Simulation summary

- Cs2UO9P2 (space group Pmmn, No. 59), N atom occupying an O lattice site (NO), Wyckoff site 2b, x = 0.25, y = 0.75, z = 0.09: r2SCAN with HSE06 band edges zero-phonon transition energy for hole capture by the q = -1 defect 2.25 eV, reorganisation energy λ for hole capture by a centre of charge -1 0.99 eV, mean phonon energy ħω for hole capture at q = -1 69 meV, lower bound on the electron–phonon coupling strength (Huang–Rhys S) for hole capture at defect charge -1 14.5, classical hole capture barrier from the configuration coordinate diagram (initial charge -1) 0.40 eV, vertical emission energy for radiative hole capture by the -1 state 1.26 eV